Simulation summary

[HSEsol] SrAlF6 (Fm-3m, cubic): DOS within ~0.2 eV of EF = 1.467 states/eV per atom
[PBEsol] BaPt4Cd (F-43m, cubic): DOS within ~0.2 eV of EF = 0.741 states/eV per atom, isotropic shear modulus μ (Hill approximation) = 48.35 GPa, Young's modulus (Voigt–Reuss–Hill average) = 130.8 GPa, elastic constant C11 = 200.4 GPa, elastic constant C12 = 121.8 GPa, elastic constant C44 = 55.50 GPa
[HISS] PtB (Pnma, orthorhombic): DOS within ~0.2 eV of EF = 0.124 states/eV per atom
[r2SCAN] L10 PtPd (P4/mmm): DOS within ~0.2 eV of EF = 1.730 states/eV per atom, mean magnitude of the group velocity on the Fermi surface = 3.474 10⁵ m/s, unscreened plasma energy averaged over polarisation directions = 7.700 eV, ab-plane unscreened plasma frequency = 7.830 eV, bare c-axis plasma frequency ωp,c = 7.433 eV, ρ × λ (directional average) = 4.326 10⁻¹⁶ Ω m²
[HSE06] W4Cu (I4/m, tetragonal) (remark: doubtful: the average over energy may be far from the value at the Fermi level itself, and can even change the other way): DOS within ~0.2 eV of EF = 0.516 states/eV per atom
[HSE06] La3ZnIn2 (P4/mmm), +0.75% biaxial strain in the (001) plane: DOS within ~0.2 eV of EF = 0.590 states/eV per atom, strain energy = 0.788 meV atom⁻¹, average in-plane normal stress (+ tensile, − compressive) = 0.494 GPa
[optB88-vdW] omega-phase Ti, +1.5% uniaxial deformation along [0001]: DOS within ~0.2 eV of EF = 1.068 states/eV per atom, mean magnitude of the group velocity on the Fermi surface = 2.294 10⁵ m/s, strain energy = 2.454 meV atom⁻¹, σ_uniaxial (tensile > 0) = 3.180 GPa
[PBEsol] HfFe4Pd (F-43m, cubic): DOS within ~0.2 eV of EF = 0.973 states/eV per atom, spin polarization near the Fermi level = -18.72 %, isotropic shear modulus μ (Hill approximation) = 100.9 GPa, Young's modulus (Voigt–Reuss–Hill average) = 258.4 GPa, elastic constant C11 = 304.5 GPa, elastic constant C12 = 141.3 GPa
[PBEsol] PdAl2 (Fm-3m, cubic): DOS within ~0.2 eV of EF = 0.384 states/eV per atom, mean magnitude of the group velocity on the Fermi surface = 10.60 10⁵ m/s
[r2SCAN] WRh3 (Pm-3m, cubic): DOS within ~0.2 eV of EF = 0.669 states/eV per atom, mean magnitude of the group velocity on the Fermi surface = 4.139 10⁵ m/s, unscreened plasma energy averaged over polarisation directions = 5.403 eV, ρ × λ (directional average) = 8.661 10⁻¹⁶ Ω m²
[LDA (VWN)] TaV2Mo5 (I4/mmm): DOS within ~0.2 eV of EF = 0.560 states/eV per atom
[HSE06] HfZrO (P3m1, trigonal), [0001], [1-100] shear strain component = +3.6%: DOS within ~0.2 eV of EF = 0.213 states/eV per atom, mean magnitude of the group velocity on the Fermi surface = 7.084 10⁵ m/s